DFT results

Q: What does r²SCAN with HSE06 band edges give for selenium substituting for nitrogen in monoclinic ordered Ga0.125Al0.875N (Cm) (ordered alloy, Wyckoff 4b, NN: 3 Al + 1 Ga, d_avg = 1.90 Å, growth limit of lowest defect formation energy, Δμ(Se) = -1.11 eV, Δμ(N) = -1.03 eV vs. elements) (remark: a lower state may be missing; not converged with the cell's size; not checked against measurements)?
A: The ΔEf(q = +1) with the Fermi energy at the VBM is 1.12 eV and the midgap formation energy is 3.74 eV.

Task: estimate the r²SCAN with a full core hole result for an O atom (neighbours Ga at 1.95 Å (which has 4 O), Ga at 1.95 Å (4 O), In at 2.25 Å (5 O), Zn at 2.32 Å (4 O); 1.58 Å from the defect) at an O vacancy (charge +2; the missing O was bonded to 1 In, 1 Ga and 1 Zn; nearest metals Ga at 1.9 Å, Zn at 2.1 Å, In at 3.0 Å, In at 3.1 Å and In at 3.4 Å) in amorphous 1:2:1 indium-gallium-zinc oxide (spectral broadening 1 eV, measured ZnO peak used as the energy calibration standard) (remark: such values missed their lab check; a learned potential made the glass; the structure isn't a minimum in HSE06; includes a lasting rearrangement of the glass).
Answer: onset energy of the oxygen K-edge NEXAFS spectrum at the 0.25 Mb level 532.04 eV, O K-edge absorption centroid position in the 528–548 eV window 538.16 eV, O K-edge XAS peak position (1st of 3 peaks) 533.7 eV, position of the 2nd of 3 oxygen K-edge absorption peaks 537.5 eV and energy position of peak 3 of 3 in the O K-edge absorption spectrum 542.9 eV

Task: estimate the PBE0-D3(BJ)//ωB97X-D3(BJ) result for the association complex formed by AlH(C2H5)(CH3) and Zn(C2H5)2 in the gas phase before they exchange ligands to yield AlH(C2H5)2 and Zn(C2H5)(CH3) (singlet state) (remark: not checked against measurements).
Answer: enthalpy relative to the separated reactants at 298 K -96.7 kJ/mol

Q: What does r²SCAN+rVV10 give for a gain peak (mostly the symmetric C-H stretch of CH3 bonded to N) in the infrared difference spectrum (after less before, reacting groups only, field normal to the surface, 20 cm-1 line width) of the step O-H* + Hf(NMe2)4 → O-Hf(NMe2)3* + HNMe2 on (0001)-oriented β-Si3N4 with 6.0 OH and 6.0 NH surface species per nm² (supercell cross-section 1.5 nm²) (remark: not checked against measurements; the product may have lower forms)?
A: The per-cell gain in infrared absorption intensity, given as that of one equally tall line is 71 km/mol.

Task: estimate the DD-RSH-CAM result for Ge on Al's site in Ga7AlAs8 (F-43m) (an ordered alloy).
Answer: shortest Ge–As bond length, q = 0 2.48 Å and magnitude of the Ge displacement from its lattice site for defect charge 0 0.06 Å

Task: estimate the HSE06 result for a gallium-on-arsenic antisite in gallium monoarsenide (minimum-energy configuration at every charge state) (remark: the spin is unsure; it may have changed its form).
Answer: formation energy relative to the unstrained crystal at -2% biaxial strain in the (001) plane, most stable orientation, defect charge 0 -58 meV

Task: estimate the HSE06 result for calcium substituting for aluminum adjacent to hafnium substituting for aluminum in alpha-aluminum(III) oxide (charge +2, spin 1, about C1 symmetry, nucleus: O with 3 Al at 1.87 to 1.94 Å, 1 O at 2.13 Å and 1 Ca at 2.14 Å, 5.83 Å from the atom with the most spin).
Answer: a_iso(¹⁷O) -34.3 MHz, anisotropic ¹⁷O hyperfine coupling constant b (A∥ = a + 2b) -36.7 MHz, ¹⁷O quadrupole coupling constant -6.96 MHz, asymmetry parameter η 0.28, site spin magnetisation (Voronoi-cell integration) 0.440 electrons and l = 0 projected spin population in the atom's PAW sphere 0.011 electrons

Q: What does PBEsol ΔSCF on r²SCAN geometries give for chlorine substituting for oxygen adjacent to the hydrogen interstitial in cubic red copper oxide (Pn-3m) (charge -2, atom: Cu with 1 H at 1.76 Å, 1 O at 2.04 Å and 4 Cu at 2.45 to 2.64 Å, 1.4 Å from the defect) (remark: such values missed their lab check, which had only other elements)?
A: The Cu 2p core-level shift relative to the perfect crystal is -0.92 eV.